PBE force theorem, mean field run on Fe5Hf in #216, transition: Curie finished: mean-field Curie temperature by the force theorem = 1779 K
PBE force theorem, mean field run on Co3H in P6322, transition: Curie finished: mean-field Curie temperature by the force theorem = 1537 K
PBE force theorem, mean field run on Fe6HfSc2 in #141, transition: Curie finished: mean-field Curie temperature by the force theorem = 1300 K
PBE force theorem, mean field run on Ba2CrO6Ru in #166, transition: Curie finished: mean-field Curie temperature by the force theorem = 882 K